- HfO6Sn2Zr (Fm-3m, cubic): DFT-PBEsol directional harmonic mean hole mass ⟨1/mh*⟩⁻¹ 0.376 mₑ
- β-HNaO4S: DFT-r2SCAN (remark: doubtful) directional harmonic mean hole mass ⟨1/mh*⟩⁻¹ 8.252 mₑ
- zincblende AsGa, (001) plane strained biaxially by -2.4%, remaining dimensions unchanged: DFT-PBE directional harmonic mean hole mass ⟨1/mh*⟩⁻¹ 0.072 mₑ, E(ε) − E(0) 13.43 meV/atom, avg. in-plane stress (+ = tension) -3.819 GPa; vs expt.: unstrained AsGa (F-43m): hole mass = 0.51 m_e (300 K)
- rutile (O2Ti): DFT-PBEsol directional harmonic mean hole mass ⟨1/mh*⟩⁻¹ 3.378 mₑ; vs expt.: O2Ti (anatase, I41/amd): hole mass = 0.8 m_e (298 K)
- GaIn2N5Sc2 (R3m, rhombohedral), -0.5% (0001) biaxial strain: DFT-PBEsol directional harmonic mean hole mass ⟨1/mh*⟩⁻¹ 0.450 mₑ, E(ε) − E(0) 0.849 meV/atom, avg. in-plane stress (+ = tension) -2.307 GPa
- Sb4Se3Te3, two-dimensional (2D) nanosheet: DFT-r2SCAN (remark: doubtful) directional harmonic mean hole mass ⟨1/mh*⟩⁻¹ 0.763 mₑ
- InBiSb4Se6Te3, sheet, +2.4% biaxial strain in its plane: DFT-PBEsol directional harmonic mean hole mass ⟨1/mh*⟩⁻¹ 0.634 mₑ, E(ε) − E(0) 7.971 meV/atom, mean in-plane stress (σxx + σyy)/2 (negative in compression) 1.769 N/m
- Ba3O9Ti2Zr (P4/mmm, tetragonal), +4.5% shear, axes [100] and [001]: DFT-PBE (remark: doubtful) directional harmonic mean hole mass ⟨1/mh*⟩⁻¹ 1.195 mₑ
- CdHgMgSe3 (P3m1, trigonal), -0.8% (11-20) biaxial strain: DFT-r2SCAN directional harmonic mean hole mass ⟨1/mh*⟩⁻¹ 0.200 mₑ, E(ε) − E(0) 0.926 meV/atom, avg. in-plane stress (+ = tension) -0.600 GPa
- CdMg3O4 (Pm-3m, cubic), -1% (001) biaxial strain: DFT-PBEsol (remark: doubtful) directional harmonic mean hole mass ⟨1/mh*⟩⁻¹ 0.697 mₑ
- CdO7Zn6 (Imm2, orthorhombic): mBJ directional harmonic mean hole mass ⟨1/mh*⟩⁻¹ 0.902 mₑ
- matlockite ClFPb: RPBE (remark: doubtful) directional harmonic mean hole mass ⟨1/mh*⟩⁻¹ 1.669 mₑ
- O8TiZr3 (Amm2, orthorhombic), uniaxial strain ε = -0.5% along [100]: DFT-PBE (remark: doubtful) directional harmonic mean hole mass ⟨1/mh*⟩⁻¹ 1.803 mₑ
- As3Ga7InP5 (Cm, monoclinic), uniaxial strain ε = +1% along [010]: DFT-PBE directional harmonic mean hole mass ⟨1/mh*⟩⁻¹ 0.125 mₑ, E(ε) − E(0) 0.727 meV/atom, uniaxial stress (tension positive) 1.104 GPa
- GaO6Sc3 (R3, rhombohedral), uniaxial ε_[1-100] = +3.6%, ε⊥ = 0: DFT (LDA) directional harmonic mean hole mass ⟨1/mh*⟩⁻¹ 1.196 mₑ, E(ε) − E(0) 13.83 meV/atom, uniaxial stress (tension positive) 11.56 GPa
- GeO8SiSn2 (Pmmm, orthorhombic), uniaxial strain ε = +1.6% along [100]: mBJ directional harmonic mean hole mass ⟨1/mh*⟩⁻¹ 2.198 mₑ
- As2GaIn5P4 (P1, triclinic), uniaxial strain ε = -3% along [010]: PBE+D3 directional harmonic mean hole mass ⟨1/mh*⟩⁻¹ 0.101 mₑ
- low quartz (O2Si), -1.5% (0001) biaxial strain: DFT-PBE (remark: doubtful) directional harmonic mean hole mass ⟨1/mh*⟩⁻¹ 3.442 mₑ
- AlGaN2 (P3m1, trigonal), uniaxial ε_[1-100] = -1.5%, ε⊥ = 0: DFT-PBE directional harmonic mean hole mass ⟨1/mh*⟩⁻¹ 0.593 mₑ, E(ε) − E(0) 2.761 meV/atom, uniaxial stress (tension positive) -5.335 GPa
- CdHgZn3Te5 (Cm), +3% uniaxial strain along [001]: DFT-PBEsol directional harmonic mean hole mass ⟨1/mh*⟩⁻¹ 0.112 mₑ, E(ε) − E(0) 2.898 meV/atom, uniaxial stress (tension positive) 1.079 GPa
- InNaO8W2 (I-4, tetragonal): DFT-PBE (remark: doubtful) directional harmonic mean hole mass ⟨1/mh*⟩⁻¹ 2.265 mₑ
- Al2N5Sc3 (Immm, orthorhombic), +1% (001) biaxial strain: DFT-PBEsol directional harmonic mean hole mass ⟨1/mh*⟩⁻¹ 0.390 mₑ, E(ε) − E(0) 3.113 meV/atom, avg. in-plane stress (+ = tension) 5.004 GPa
- GeO4Zr (P2_1/c, monoclinic): DFT-r2SCAN directional harmonic mean hole mass ⟨1/mh*⟩⁻¹ 1.941 mₑ
- CaPbTe2 (P4/mmm, tetragonal): PW91 (remark: doubtful) directional harmonic mean hole mass ⟨1/mh*⟩⁻¹ 0.145 mₑ
- S2SeSn4Te (Pm, monoclinic): DFT (LDA) directional harmonic mean hole mass ⟨1/mh*⟩⁻¹ 0.216 mₑ
- Ga6PAs5 (P3m1), on the lattice of Al6PAs5: revPBE+D3 directional harmonic mean hole mass ⟨1/mh*⟩⁻¹ 0.108 mₑ
- Hf2ZrGeO8 (Amm2): DFT-PBEsol (remark: doubtful) directional harmonic mean hole mass ⟨1/mh*⟩⁻¹ 1.696 mₑ
- TiGeO4 (R-3m): DFT-PBEsol (remark: doubtful) directional harmonic mean hole mass ⟨1/mh*⟩⁻¹ 1.984 mₑ
- Ba3HfO9Zr2 (Cmm2, orthorhombic), same cell size and shape as Ba3HfTi2O9: DFT-r2SCAN (remark: doubtful) directional harmonic mean hole mass ⟨1/mh*⟩⁻¹ 1.185 mₑ
- PbSnTi2O6 (P4/mmm): DFT-PBEsol directional harmonic mean hole mass ⟨1/mh*⟩⁻¹ 0.340 mₑ
- AlCdS7Y3 (P6_3, hexagonal), +1.5% (0001) biaxial strain: DFT-PBE (remark: doubtful) directional harmonic mean hole mass ⟨1/mh*⟩⁻¹ 0.907 mₑ
- WMo3S8 (Imm2), +1% biaxial strain in the (010) plane: PBE+D3(BJ) directional harmonic mean hole mass ⟨1/mh*⟩⁻¹ 0.656 mₑ, E(ε) − E(0) 2.820 meV/atom, avg. in-plane stress (+ = tension) 2.776 GPa